DFT results

GAM gives Y₄HfZr₃Sb₄ (C2/m) a density of states within about 0.4 eV of the Fermi energy of 0.918 states/eV per atom and an alloy formation enthalpy from the I4/mmm parent compounds YZrSb and YHfSb of -1.122 meV per atom. DFT (PBEsol) predicts that NbAgCo₄ (F4̄3m) has a density of states within about 0.4 eV of the Fermi energy of 1.299 states/eV per atom, a spin polarization near E_F of -47.82 % and a maximum spin magnetic moment on a single atom of 0.834 Bohr magnetons. DFT (r2SCAN) gives WMn₂Ga (P4/mmm) a density of states within about 0.4 eV of the Fermi energy of 0.559 states/eV per atom, a spin polarization near E_F of 31.31 % and a maximum spin magnetic moment on a single atom of 3.280 Bohr magnetons. DFT (LDA) gives TiNb₂Al₉ (Fmmm) a density of states within about 0.4 eV of the Fermi energy of 0.278 states/eV per atom. BEEF-vdW gives Ni3PtAl8 (Pm-3m) a density of states within about 0.4 eV of the Fermi energy of 0.433 states/eV per atom, a G_H of 48.04 GPa, a Hill-averaged Young's modulus of 126.3 GPa, an alloy formation enthalpy from the Fm3̄m parent compounds PtAl₂ and NiAl₂ of 3.378 meV per atom, an isotropic Poisson ratio (VRH) of 0.315 and a v_L (polycrystal) of 5.908 km/s. DFT (r2SCAN) gives Ca₂Mg₃InZn₄ (C222) a density of states within about 0.4 eV of the Fermi energy of 0.486 states/eV per atom and a Γ-point frequency of the computational cell's topmost phonon branch of 276.8 cm⁻¹. DFT (r2SCAN) gives ordered Sn₀.₄Si₀.₁Ge₀.₅ (Cm) a density of states within about 0.4 eV of the Fermi energy of 0.040 states/eV per atom, a Γ-point frequency of the computational cell's topmost phonon branch of 367.3 cm⁻¹ and an alloy formation enthalpy from the C2/m parent compounds Sn₂Si₃ and Sn₂Ge₃ of 4.814 meV per atom. LDA (VWN) predicts that Nb₂Co₂NiAl (P2/m) has a density of states within about 0.4 eV of the Fermi energy of 0.884 states/eV per atom. PBEsol+SOC predicts that LaNiO₃ (Imma) has a density of states within about 0.4 eV of the Fermi energy of 0.434 states/eV per atom. hybrid DFT (HSE06) predicts that Si3C (P3m1) (at 12 GPa) has a density of states within about 0.4 eV of the Fermi energy of 0.260 states/eV per atom. r2SCAN+rVV10+SOC gives Lu₂ZnIn (P4/mmm) a density of states within about 0.4 eV of the Fermi energy of 0.531 states/eV per atom. DFT (r2SCAN) predicts that TiAuGa₂ (P4/mmm) has a density of states within about 0.4 eV of the Fermi energy of 0.453 states/eV per atom and a Γ-point frequency of the computational cell's topmost phonon branch of 254.6 cm⁻¹. r2SCAN+rVV10 predicts that Nb₂Ni₃RhAl₆ (I4mm) (pressure: 10 GPa) has a density of states within about 0.4 eV of the Fermi energy of 0.429 states/eV per atom. vdW-DF-C09 gives L10 IrMn (P4/mmm) (+1.5% [001] uniaxial strain) a density of states within about 0.4 eV of the Fermi energy of 1.106 states/eV per atom and a maximum spin magnetic moment on a single atom of 2.533 Bohr magnetons. PBEsol+SOC predicts that Fe₃Ni₃Sb₂As (P6̄) (remark: not the ground state) has a density of states within about 0.4 eV of the Fermi energy of 0.861 states/eV per atom, a maximum spin magnetic moment on a single atom of 2.474 Bohr magnetons and a maximum magnitude of the site-projected orbital moment of 0.084 Bohr magnetons. r2SCAN+rVV10 gives ZnCdGeSiAs₄ (I4̄) a density of states within about 0.4 eV of the Fermi energy of 0.102 states/eV per atom.